First-principles data

Q: What does RPBE give for Si diffusion along the Σ17 (530)[001] symmetric tilt grain boundary in bcc Mo (remark: the same calculation in r2SCAN missed its lab check)?
A: The migration energy of the substitutional silicon–molybdenum vacancy complex along [001] is 1.54 eV, the migration energy of the substitutional silicon–molybdenum vacancy complex along [3-50] is 1.93 eV, the migration activation energy E_m of interstitial(cy) Si parallel to [001] is 1.64 eV and the migration activation energy E_m of interstitial(cy) Si parallel to [3-50] is 2.25 eV.